Calculated properties

cubic tungsten (W) in Im-3m, No. 229, under [111] uniaxial compressive stress
functional: DFT-PBEsol
remark: past the first instability in r2SCAN
true compressive stress (at 30% compressive strain): 556.8 GPa

cubic aluminum (Al) in Fm-3m, No. 225, under [100] uniaxial compressive stress
functional: RPBE
true compressive stress (at 11.3% compressive strain): 7.86 GPa
true compressive stress (at 12% compressive strain): 7.82 GPa
true compressive stress (at 12.5% compressive strain): 7.57 GPa
true compressive stress (at 13% compressive strain): 7.18 GPa
true compressive stress (at 14% compressive strain): 6.05 GPa

WSi2 in I4/mmm, C11b structure, in compression along [100], other stresses relaxed
functional: DFT-PBEsol
remark: past the first instability in r2SCAN
true compressive stress (at 16% compressive strain): 11.5 GPa

hexagonal gallium(III) nitride (GaN) in P63mc, No. 186, wurtzite, uniaxial compression along [2-1-10], all other stress components relaxed
functional: RPBE
remark: past the first instability in r2SCAN
true compressive stress (at 16% compressive strain): 61.2 GPa
true compressive stress (at 18% compressive strain): 72.8 GPa
true compressive stress (at 20% compressive strain): 84.8 GPa
true compressive stress (at 22% compressive strain): 99.9 GPa
true compressive stress (at 24% compressive strain): 115.3 GPa
true compressive stress (at 26% compressive strain): 128.5 GPa